DFT results

orthorhombic SiS2(010) covered by cubic NaCl(100), coincidence cell 3 | r2SCAN+rVV10 | work of separation (WoS) 0.147 J m-2 | minimum atom–atom distance between film and substrate 3.23 Å | dipole-induced potential shift at the interface 0.0558 eV
Re deposited on InP(110) | r2SCAN | energy per unit interface area 1.10 J m-2
TiTa2GeC2 [#194] | r2SCAN | density 10.97 g/cm³ | E_hull (compound itself excluded from the hull) 28 meV/atom | cohesive energy per atom 7.32 eV per atom | density of states at the Fermi level 0.31 per eV per atom
Zr6Re6AlSi5 [#189] | PBEsol | density 10.63 g/cm³ | E_hull (compound itself excluded from the hull) 30 meV/atom | density of states at the Fermi level 0.46 per eV per atom
Ti2AlC deposited on CdS(0001) | r2SCAN | energy per unit interface area -1.50 J m-2
Zn2GaTaN4 [Pmn21] | r2SCAN | calculated energy gap 3.00 eV
cubic CaSe(100) covered by cubic LuMg(100) | r2SCAN+rVV10 | minimum atom–atom distance between film and substrate 2.79 Å | dipole-induced potential shift at the interface 0.933 eV
P63/mmc Zr(10-11) on Fm-3m MgO(100) | r2SCAN+rVV10 with HSE06 band edges (remark: this method failed a lab check: a barrier's change between two metals on one substrate) | Ec − EF at the interface 1.95 eV | EF − Ev at the interface 4.75 eV